crystal; functional; ε_inf; phonon contribution to the static permittivity; refractive index n; linear birefringence; reflectance in the transparent region below the gap; optical polarizability [Å³ per formula unit]; observed
akermanite Ca2MgO7Si2; DFT-r2SCAN; 2.75; 7.94; 1.66; 0.008; 0.061; 13.4; refractive index = 1.633 (akermanite, single crystal, at 589 nm, single listed index), size of the birefringence = 0.007 (akermanite, at 589 nm)